DFT results

Compound & Space group & System & Theory & Remark & Work function [eV] \\
\hline
TiMo4S8Se2 & - & Se_{Mo} (q = 0) (site 3 of 4) in a sheet, 30-atom supercell & DFT-HSE06 & doubtful & 5.8 \\
SrBiAs & Cmcm & (001)-oriented surface, 4.3 Å thick & SG4 & - & 3.8 \\
Mn3Sn & - & (10-10) film, about 9 Å thick, with Ge for the outermost Sn & DFT-HSE06 & doubtful: the result may owe much to the strain of another method's geometry & 4.2 \\
Ca2Pd3 & Cmce & (110)-oriented surface, 4.7 Å thick & MS-PBEl & - & 3.4 \\
Ca2Ni2Ga3 & C2/m & (100)-oriented surface, 13.4 Å thick & DFT-PBEsol & - & 3.2 \\
Mg2PdAu6 & C2/m & (010)-oriented surface, 7.9 Å thick & r2SCAN+SOC & - & 4.5 \\
Fe4Rh5Cu & P4/mmm & (101)-oriented surface, 11.7 Å thick & DFT-PBEsol & - & 4.3 \\
CaSn4Se6 & Cmm2 & (010)-oriented surface, 8.8 Å thick & PBEsol+D3 & - & 5.0 \\
HfPtGe & Pnma & (001)-oriented surface, 15.3 Å thick & DFT-HSE06 & - & 4.3 \\
V2MoMn & - & (110)-oriented film, ≈8-Å-thick layer & DFT-PBEsol & - & 4.8 \\
Ta3Ru4Al & R-3m & (11-20)-oriented surface, 6.6 Å thick & DFT-PBEsol & - & 4.7 \\
WCr2 & - & (10-10)-oriented film, ≈8-Å-thick layer & DFT-r2SCAN & - & 4.5 \\